Computed values

Compound; Space group; System; Theory; Remark; Result
La2Pd2ZnSn; Pc; -1.2% biaxial strain in the (100) plane; DFT-PBEsol; -; volume 23 Å³/atom
Al1 As1 Bi1 In1; P3m1; -; PBE+D3; -; volume 30 Å³/atom
Cs2 I2 Ni3 P2; Fmm2; pressurized to 1 GPa; DFT-PBEsol; -; "longest distance from Cs to its first shell of neighbours 3.840 Å; change in volume -6.118 %"
Nb1 Ru2 Ta1; P4/mmm; -; AM05; -; "density of states within about 0.2 eV of the Fermi level 0.850 states/eV per atom; mean Fermi velocity 4.145 10⁵ m/s"
Al2 Ga1 In1 O6; R3; -; SevenNet-l3i5 (machine-learned potential); without LO-TO splitting; top optical phonon 681 cm-1
Hf1 Nb1 Si4 Ti2; Pmmm; -; PET-OMAD-S (machine-learned potential); without LO-TO splitting; top optical phonon 384 cm-1
CoMoS2Se2; -; sheet, -1.5% uniaxial strain in its plane, at right angles to a shortest lattice vector; DFT-PBE; -; net moment 0.2 μB/atom
tetragonal CsO2; I4/mmm; -1.2% biaxial strain in the (001) plane; DFT-PBEsol; -; lowest optical phonon at the zone centre (negative if imaginary) 142.0 cm⁻¹